r²SCAN-D4/SMD//B3LYP-D4 gives the aqueous cleavage of the Si-N bond of Si(NHSiH3)(OH)2-NHSiH3 (a cluster model of silicon nitride) by HF2⁻ (3 further explicit waters, etchant at 1 mol/L, an alternative to the lowest path found, associative path) (remark: this method missed its lab check; ωB97M-V's Si-N barriers are far below those from measured etch rates) a Gibbs free energy barrier at 25 °C (largest rise from the reactants or any preceding minimum) of 45.4 kJ mol⁻¹.
HSE06 on r²SCAN geometries predicts that an In atom (bonded to 6 O at 2.07 to 2.65 Å) in amorphous InGaO_x (In/Ga = 1/1) (defect-free, quenched sample 1) (remark: such values missed their lab check, which had only other elements; a learned potential made the glass) has a nuclear quadrupole interaction constant C_Q(¹¹⁵In) of 246 MHz.